Calculated properties

* alpha-Al₂O₃ [R3̄c], S replacing O, charge +1, spin 1/2, about C2 symmetry, nucleus: O with 4 Al at 1.87 to 2.07 Å, 2.69 Å from the atom with the most spin, mean of 2 alike: r2SCAN on HSE06 geometries (remark: this charge is never the stable one) ¹⁷O quadrupolar coupling constant CQ 2.05 MHz, Voronoi spin population of the atom 0.088 electrons